[PBEsol] HfCoIn5 [P4/mmm], neutral vacancy on the In sublattice (V_In) (12-fold site), 28-atom cell, from the pure elements: formation enthalpy = 0.26 eV
[r2SCAN] K2Se5 [C2/m], neutral vacancy on the Se sublattice (V_Se) (4-fold site), 28-atom cell: calculated maximum bandgap in the neighbourhood of the Fermi energy = 0.793 eV, calculated E_LUMO − E_HOMO = 0.000 eV
[HSE06] (11-20) MgCu2Se2 surface [R-3m], 3.9 Å film: calculated Eg^dir = 2.361 eV
[r²SCAN+D3(BJ)] MoReS4 [Cm], two-dimensional crystal, 2 layers (remark: doubtful): ionization energy = 4.84 eV
[r²SCAN+SOC] (100) LaRu2Ge2 surface [I4/mmm], 4.3 Å film: calculated band gap = 0.00 eV
[r2SCAN] Bi3AsS6 [Cmc21], Sb dopant on a S site (Sb_S) (next to 1 As and 3 Bi), 1 in 24: energy of substitution = 1.69 eV
[sX-LDA] (11-20) CdCN2 surface [R-3m], 15.9 Å film: calculated Eg^dir = 2.888 eV
[r2SCAN] CaPtIn5 [P4/mmm], Ge dopant on an In site (Ge_In) (11-fold site), 1 in 20: energy of substitution = 0.61 eV
[LDA] (100) MgLaSn surface [P4/nmm], 18.4 Å film (remark: doubtful: it includes the strain energy of another functional's geometry): surface energy σ = 1.07 J/m^2
[PET-OMAD-S+D3(BJ) (machine-learned potential)] Sr2La4Sn3O2 [I4/mmm], neutral Sr-on-La antisite (Sr_La), 33-atom cell, from the pure elements: formation enthalpy = 0.18 eV
[r2SCAN] CaPt3Al2 [P6/mmm]: atomic volume = 17.6 Å^3/atom
[r²SCAN-L] Mo3S5Te [Cm], two-dimensional crystal, 2 layers: calculated band gap = 0.89 eV